{"formula": "molybdenum mononitride", "sg": "No. 62", "case": "point defect Os_Mo", "xc": "RPBE on r²SCAN geometries", "remark": "not checked against measurements; the perfect host can distort, which makes this less sure", "solution energy (against bulk Os and bulk Mo) [eV]": 2.54}
{"formula": "clean (001) surface of silicon with 2×1 periodicity", "case": "reaction GeH3CH3(g) → GeH2CH3* + H* (dissociative adsorption) at neighbouring atoms of two dimers in one row (bare Si and bare Si), 2.36 nm² cell", "xc": "RPBE//r²SCAN+rVV10", "remark": "not checked against measurements", "adsorption energy before reaction (negative if bound) [eV]": 0.01}
{"formula": "HZO", "sg": "No. 7", "case": "H_i-Mg_Hf, net spin 1 μB at charge 0 and 0 μB at charge -1, in a metastable form at charge -1", "xc": "r²SCAN + one-dimensional multiphonon theory with HSE06 coupling", "remark": "one charge is never the lowest (negative U); the host also self-traps holes; from an extrapolated curve; near or past the s-wave limit, so it only shows fast capture; such values missed their lab check badly, and real capture can be far faster", "direct multiphonon capture cross-section at 300 K (hole capture at charge -1) [cm²]": 1e-14}
{"formula": "a-In-Ga-O (cation ratio In:Ga = 3:1)", "case": "O atom (bonded to 3 In; 2.82 Å from the defect) at an O vacancy holding one H (charge +1; as H on metal; the missing O was bonded to 4 In; nearest metals In at 2.0 Å, In at 2.2 Å, In at 2.4 Å, In at 2.6 Å and In at 3.3 Å)", "xc": "r²SCAN", "remark": "such values missed their lab check; a learned potential made the glass", "quadrupole coupling C_Q of ¹⁷O [MHz]": 5.40, "field-gradient asymmetry η": 0.15}
{"formula": "solid tungsten formation via WBr5(g) + 5/2 CH3CH(CH3)OH(g) → W(s) + 5/2 CH3C(CH3)O(g) + 5 HBr(g)", "xc": "r²SCAN+rVV10//rev-vdW-DF2", "remark": "this method missed its lab check, putting depositions too far uphill", "electronic reaction energy [eV]": 3.13, "reaction free energy with each gas at 1 bar (200 °C) [eV]": -0.34, "reaction free energy with each gas at 1 bar (300 °C) [eV]": -0.92, "reaction free energy with each gas at 1 bar (400 °C) [eV]": -1.50}
{"formula": "hydroxylated wurtzite ZnO(0001) slab carrying 5.6 bridging OH groups per square nanometer", "case": "band of the Zn-O stretch of OH bonded to Mo and Zn (one mode per cell) at the reacting site after the step O-H* + MoO2Cl2 → O-MoO2Cl* + HCl, 1.1 nm² cell", "xc": "r²SCAN+rVV10", "remark": "the slab has an unscreened polarization field; the product may have lower forms", "mean length of the stretching bonds [Å]": 2.075, "Cartesian force constant between the bond's two atoms (along the bond) [eV/Å²]": 2.5}
{"formula": "amorphous indium gallium zinc oxide with an atomic ratio of In:Ga:Zn = 2:3:1", "case": "In atom (neighbours O at 2.08, 2.12, 2.25 and 2.27 Å; H at 1.75 Å; nearest metal Ga at 3.28 Å; 1.75 Å from the defect) at an O vacancy with one H 2.9 Å away (charge -1; as H on metal; the missing O was bonded to 1 In and 2 Ga; the metals nearest to the vacant site are Ga at 1.4 Å, Ga at 1.6 Å, In at 2.2 Å, Ga at 2.8 Å and Ga at 3.5 Å)", "xc": "r²SCAN ΔSCF", "remark": "not checked against measurements; a learned potential made the glass; metals trap two of the electrons, and in HSE06 such forms are almost never as stable as charge +1; without the cell's charged background, about 0.2 eV higher per unit of positive charge", "core-level In 3d binding-energy shift (relative to its element's mean in the defect-free film) [eV]": -0.12}
{"formula": "BP (space group F-43m) doped with Te to 1.3×10²¹ cm⁻³ (3.12% substitution of P)", "case": "periodic array of neutral dopants, at the undoped r2SCAN lattice, no spin-orbit coupling", "xc": "LAK on r²SCAN geometries", "remark": "not checked against measurements", "Fermi level above the conduction band edge (undoped host with as many electrons in rigid bands) [eV]": 0.296, "density of states at the Fermi level (undoped host with as many electrons in rigid bands) [per eV per cm³]": 6.9e+21}
{"formula": "Li/Hf co-doped rocksalt GaN with 12.5% Li and 25% Hf on the cation sites", "case": "stress-free, one quasi-random Ga30Hf12Li6N48 cell", "xc": "LDA", "remark": "not checked against measurements", "lattice constant a [Å]": 4.335}
{"formula": "clean (100)-oriented TiN surface", "case": "C atom (bonded to 2 H, C and Si) of intact adsorbed Si(nPr)(OMe)3, coverage 0.56 per nm²", "xc": "r²SCAN ΔSCF on r²SCAN+rVV10 geometries", "remark": "not checked against measurements; the hole is probably overscreened in this small cell", "core-level C 1s binding-energy shift (relative to C bonded to 2 H, C and Si in gaseous Si(nPr)(OMe)3, after adding the adsorbate-free surface's work function) [eV]": -1.64, "final-state (screening) part of the C 1s shift (relative to C bonded to 2 H, C and Si in gaseous Si(nPr)(OMe)3, after adding the adsorbate-free surface's work function) [eV]": -1.70}
{"formula": "surface step TiF4* + SiI3* → TiF3* + SiFI3* at the Si-terminated (021) surface of C49-phase TiSi2 (axes a < c < b)", "xc": "optB88-vdW//rev-vdW-DF2", "remark": "the same calculation in rev-vdW-DF2 missed its lab check; the surface itself rearranges; an adsorbate has partly split; further bonds break past the saddle", "activation barrier from the separately adsorbed reactants [eV]": 0.49}
{"formula": "interstitial H near the interface of SiO2 on the polar faces of Al0.25Ga0.75N", "case": "1.5 Å into the amorphous SiO2 from interface 1, the metal face, (0001), of Al0.25Ga0.75N against SiO2, bonded to 1 N at charge +1, bonded to 1 Al at charge -1", "xc": "HISS", "remark": "one site in one model; the H stays a proton, with its electrons on the stack's own atoms; its depth differs with its charge; the same calculation in HSE06 missed its lab check", "effective correlation energy U (charge 0) [eV]": -2.17}
{"formula": "platinum dialuminide", "sg": "No. 225", "case": "fluorite-type structure, in tension along [221], other stresses relaxed", "xc": "r²SCAN", "transverse strain (along [1-10], at 1% tensile strain) [%]": -0.3, "transverse strain (along [1-10], at 2.5% tensile strain) [%]": -0.7, "transverse strain (along [1-10], at 5% tensile strain) [%]": -1.2, "transverse strain (along [1-10], at 7.5% tensile strain) [%]": -1.7, "transverse strain (along [1-10], at 10% tensile strain) [%]": -1.6}
{"formula": "single Si vacancy in the near-interface region of Al2O3 on (001)-oriented Si", "case": "8.6 Å into the Si from interface 2, the lower (001) face of Si against Al2O3, at a site bonded to 4 Si", "xc": "HSE", "remark": "one site in one model; a nearby site is lower; a lower state of another sort isn't counted; not converged with the cell's size; this method missed its lab check; includes rebonding", "vertical level above valence band of Si (charge -1 to -2) [eV]": 1.41, "relaxation energy after the vertical transition (charge -1 to -2) [eV]": 0.51, "mass-weighted displacement ΔQ between the charge states (-1/-2) [amu^½ Å]": 7.7}
{"formula": "gaseous TaCl4(Me-amd)", "case": "name: tetrachloro(N,N'-dimethylacetamidinato)tantalum", "xc": "ωB97X-D3(BJ)", "shortest Ta-Cl distance (center to ligand) [Å]": 2.313, "longest Ta-Cl distance (center to ligand) [Å]": 2.345, "shortest Ta-N distance (center to ligand) [Å]": 2.116, "longest Ta-N distance (center to ligand) [Å]": 2.122, "smallest Cl-Ta-Cl angle [degrees]": 90, "largest Cl-Ta-Cl angle [degrees]": 178}
{"formula": "Ga replacing Si near the interface of Si3N4 on the polar GaN surfaces", "case": "1.7 Å into the amorphous Si3N4 from interface 1, the Ga face, (0001), of GaN against Si3N4, at a site bonded to 4 N", "xc": "TASK", "remark": "one site in one model; involves a charge at which the stack's own anions bond to each other; the same calculation in HSE06 missed its lab check", "effective correlation energy U (charge 0) [eV]": 0.71}
{"formula": "Al(CH3)2Cl* → Al(CH3)Cl* + CH3* step on Al-terminated Al3Ta(110) already holding 8.6 CH3* per nm²", "case": "1.4 nm² cell", "xc": "harmonic transition-state theory on optB88-vdW//rev-vdW-DF2", "remark": "the same calculation in rev-vdW-DF2 missed its lab check on clean surfaces' barriers; the layer has a lower arrangement that the search missed; the layer rearranges into a higher form than its reference, and a lower one may exist; may be too fast, as any rise to the separated fragments isn't counted", "log10 of the forward rate constant in s⁻¹ (200 °C)": -25.4, "log10 of the forward rate constant in s⁻¹ (300 °C)": -19.4, "log10 of the forward rate constant in s⁻¹ (400 °C)": -15.1, "log10 of the reaction probability per collision from the gas (300 °C, if the layer doesn't block it)": -30.9}
{"formula": "dititanium nitride", "sg": "No. 136", "case": "cleavage along the (101) plane, anti-rutile-type structure, cut between atomic planes 1.05 Å apart, with Ti outermost on both sides", "xc": "r²SCAN", "remark": "r2SCAN probably overstates the clean faces' magnetism", "traction (at a rigid opening of 0.15 Å) [GPa]": 22.3, "traction (at a rigid opening of 0.3 Å) [GPa]": 33.6, "traction (at a rigid opening of 0.45 Å) [GPa]": 37.9, "traction (at a rigid opening of 0.53 Å) [GPa]": 38.4, "traction (at a rigid opening of 0.6 Å) [GPa]": 38.1, "traction (at a rigid opening of 0.8 Å) [GPa]": 34.7}
{"formula": "MoOI3 on a tetragonal MoSi2(110) surface terminated by both Mo and Si atoms", "xc": "rev-vdW-DF2", "zero-point energy change on adsorption [eV]": 0.02, "net Bader charge on the adsorbate [e]": -1.02, "work function change on adsorption (one adsorbate per 1.25 nm²) [eV]": 0.21, "highest harmonic wavenumber of the adsorbate [cm-1]": 669}
{"formula": "Ge(100)-p(2×2) (clean, buckled dimers)", "case": "surface Ge atom (bonded to 3 Ge, and to Si of the adsorbate; 0.5 Å below the adsorbate-free surface's top heavy atom; one of 2 alike) beside the adsorbed product of the step Si2Cl6 → SiCl3* + SiCl3* (SiCl3 = trichlorosilyl), coverage 0.78 per nm²", "xc": "r²SCAN on r²SCAN+rVV10 geometries", "remark": "the product may have lower forms", "Bader charge of Ge (ground state) [e]": -0.06, "Bader charge of Ge (with the core hole, counting its charge) [e]": -0.53, "range of the initial-state Ge 3d5/2 shifts over the like atoms (highest less lowest) [eV]": 0.19}
{"formula": "silicon carbide", "sg": "No. 186", "case": "Si-site Ni at the Si-core 90° partial (Shockley type, basal plane), 4H polytype, Burgers vector 1/3⟨1-100⟩, line along ⟨11-20⟩, glide plane (0001), core structure: glide set, with the single-period reconstruction, one defect per 12.3 Å of line", "xc": "r²SCAN", "distance from Ni to its nearest atom (at the core, charge -1) [Å]": 1.90, "Löwdin charge of Ni (at the core, charge -1) [e]": 0.85, "Hirshfeld moment of Ni (at the core, charge -1) [μB]": 0.67, "distance of its best site from the core's centre (charge -1) [Å]": 1.2, "excess Voronoi volume of its best site in the clean core (charge -1) [%]": 13.2}
{"formula": "(0001) surface of β-Si3N4 terminated by OH (6.0 nm⁻²) and NH (6.0 nm⁻²)", "case": "etch step (*N)2Si(OH)2 + H2O(g) → (*N)Si(OH)3 + *NH (H2O breaking the Si-N back bond; once the site has reacted with 1 H2O; the site also has a dative bond to *NH2), 1.50 nm² cell", "xc": "r²SCAN+rVV10", "remark": "includes the relief of any strain from the step before; other bonds change too; the surface is metastable, as it has a lower form", "change in the cell's outward dipole (with the products adsorbed, from the surface before the step) [e Å]": -0.18}
{"formula": "substitutional In on an Hf site near the amorphous HfO2/amorphous In2O3 interface", "case": "5.4 Å into the amorphous HfO2 from interface 1, at a site bonded to 7 O", "xc": "HISS", "remark": "one site in one model; includes a wider rearrangement of the stack; involves a charge at which the stack's own anions bond to each other; the same calculation in HSE06 missed its lab check", "transition level above valence band of amorphous In2O3 (+1/-1) [eV]": 1.57}
{"formula": "α-Al2O3", "sg": "R-3c", "case": "Sc on Al's site, charge -1, 1 unpaired electron, no free-carrier scattering, 1e20 defects/cm³, averaged over directions", "xc": "HSE06 (partly with r²SCAN force constants) + T-matrix and Boltzmann transport", "remark": "the same calculation in r2SCAN missed its lab check on dopants that give free carriers; the defect's scattering is probably a little low; leaves out scattering by the defect's spin or reorientation", "lattice thermal conductivity at 200 K [W/(m K)]": 48.7, "lattice thermal conductivity at 400 K [W/(m K)]": 21.5, "lattice thermal conductivity at 600 K [W/(m K)]": 14.5}